DFT results

Within r2SCAN+D3(BJ), C28H18N2O2 [P21/c, monoclinic] (pressure: 3 GPa) is found to have a lowest optical phonon at the zone centre (negative if imaginary) of 25.76 cm⁻¹. Within DFT-PBEsol, Ga2Sn5ZrO2 [Amm2, orthorhombic] is found to have a lowest optical phonon at the zone centre (negative if imaginary) of -142.1 cm⁻¹. Co2LuAs2 [I4/mmm, tetragonal] was studied in SevenNet-l3i5 (machine-learned potential), where its lowest optical phonon at the zone centre (negative if imaginary) equals 74.86 cm⁻¹. VNbNa2S4 [P-6m2, hexagonal] was studied in SevenNet-l3i5 (machine-learned potential), where its lowest optical phonon at the zone centre (negative if imaginary) equals 41.91 cm⁻¹. Ni3CoTa4Si4 [Pmm2, orthorhombic] was studied in PET-OMat-S (machine-learned potential), where its lowest optical phonon at the zone centre (negative if imaginary) equals 55.26 cm⁻¹. Within hybrid DFT (HSE06), TiRu4Mo3 [I4/mmm, tetragonal] is found to have a lowest optical phonon at the zone centre (negative if imaginary) of 62.74 cm⁻¹. C5FeO5 [C2/c] (at 1.5 GPa) was studied in rVV10, where its lowest optical phonon at the zone centre (negative if imaginary) equals 44.12 cm⁻¹. FeIr4 [R-3m, rhombohedral] was studied in MACE-MPA-0 (machine-learned potential), where its lowest optical phonon at the zone centre (negative if imaginary) equals 63.58 cm⁻¹. Al6O [R-3m] was studied in MACE-MPA-0 (machine-learned potential), where its lowest optical phonon at the zone centre (negative if imaginary) equals 83.69 cm⁻¹. Pt2Ni4Fe6Mn3 [P-1, triclinic] was studied in PET-OMat-S (machine-learned potential), where its lowest optical phonon at the zone centre (negative if imaginary) equals 65.66 cm⁻¹. Within MACE-MPA-0 (machine-learned potential), Fe2CrTe4 [C2/m, monoclinic] is found to have a lowest optical phonon at the zone centre (negative if imaginary) of 59.36 cm⁻¹. Within MACE-MPA-0 (machine-learned potential), WMnB [P4/mbm, tetragonal] is found to have a lowest optical phonon at the zone centre (negative if imaginary) of 82.50 cm⁻¹. Within DFT (r2SCAN), a 2D sheet of ScSbSe3 (+0.8% in-plane biaxial strain) is found to have a lowest optical phonon at the zone centre (negative if imaginary) of 53.04 cm⁻¹. BeHgMgS3 [P3m1, trigonal] was studied in PET-MAD-S 1.6+D3(BJ) (machine-learned potential), where its lowest optical phonon at the zone centre (negative if imaginary) equals 16.25 cm⁻¹. CuNiCo [P3m1, trigonal] was studied in MACE-MPA-0 (machine-learned potential), where its lowest optical phonon at the zone centre (negative if imaginary) equals 105.2 cm⁻¹. Within PET-OMat-S (machine-learned potential), Co2NiCu5 [C2/m] is found to have a lowest optical phonon at the zone centre (negative if imaginary) of -65.41 cm⁻¹. Within SevenNet-0 (machine-learned potential), SnCdPb2S4 [Pmm2, orthorhombic] is found to have a lowest optical phonon at the zone centre (negative if imaginary) of -93.23 cm⁻¹. MnSTe [F-43m, cubic] was studied in vdW-DF-cx, where its lowest optical phonon at the zone centre (negative if imaginary) equals 105.0 cm⁻¹. NiPdZr4 [I422, tetragonal] was studied in EAM (force field), where its lowest optical phonon at the zone centre (negative if imaginary) equals 75.66 cm⁻¹. FeZn3S4 [I-42m, tetragonal] was studied in MACE-MPA-0 (machine-learned potential), where its lowest optical phonon at the zone centre (negative if imaginary) equals 87.32 cm⁻¹. C4H12Br4FeP [F-43m, cubic] ((001) biaxial strain, ε = -1%) was studied in HSE06+D3, where its lowest optical phonon at the zone centre (negative if imaginary) equals 37.89 cm⁻¹. Within rVV10, C3HClTe3 [P21/c, monoclinic] is found to have a lowest optical phonon at the zone centre (negative if imaginary) of 22.82 cm⁻¹. KCsH2Cl4 [I422, tetragonal] was studied in DFT-PBEsol, where its lowest optical phonon at the zone centre (negative if imaginary) equals 31.84 cm⁻¹, its mean electronic relative permittivity equals 2.564, its long-wavelength refractive index (mean over directions) equals 1.601 and its birefringence (extraordinary less ordinary index) equals -0.115. CuPt-ordered GaP0.5As0.5 was studied in GFN1-xTB (tight binding), where its lowest optical phonon at the zone centre (negative if imaginary) equals 58.86 cm⁻¹. Within MACE-MPA-0 (machine-learned potential), FeMg6Ge2 [P-62m] is found to have a lowest optical phonon at the zone centre (negative if imaginary) of 58.79 cm⁻¹. NaCsI2O6 [Pm, monoclinic] was studied in MACE-MPA-0+D3(BJ) (machine-learned potential), where its lowest optical phonon at the zone centre (negative if imaginary) equals 56.37 cm⁻¹. Within rev-vdW-DF2, COS [R3m, rhombohedral] (pressure: 1.5 GPa) is found to have a lowest optical phonon at the zone centre (negative if imaginary) of 134.6 cm⁻¹. Within rVV10, C5FeS5 [C2/c, monoclinic] (pressure: 2 GPa) is found to have a lowest optical phonon at the zone centre (negative if imaginary) of 27.38 cm⁻¹. Within rev-vdW-DF2, GeSeTe [P1, triclinic] is found to have a lowest optical phonon at the zone centre (negative if imaginary) of 38.88 cm⁻¹. Within MACE-MPA-0 (machine-learned potential), PbLa2MgO6 [R-3, rhombohedral] is found to have a lowest optical phonon at the zone centre (negative if imaginary) of 38.21 cm⁻¹. Y2GeC [P63/mmc] was studied in SevenNet-l3i5 (machine-learned potential), where its lowest optical phonon at the zone centre (negative if imaginary) equals 60.36 cm⁻¹. Ba4SbTe2Br [I4/mmm, tetragonal] was studied in PET-OMAD-S+D3(BJ) (machine-learned potential), where its lowest optical phonon at the zone centre (negative if imaginary) equals 38.08 cm⁻¹.